Computed values

compound	symmetry	case	functional	remark	Huang–Rhys factor in charge state +1, starting from the geometry of charge state 0
β-Si3N4	P63/m	C on Si's site next to Ge on Si's site, net spin 1 μB at charge +1 and 0 μB at charge 0, in a metastable form at charge 0	DFT (r2SCAN)	one vibration describes it poorly; from an extrapolated curve; such values missed their lab check	27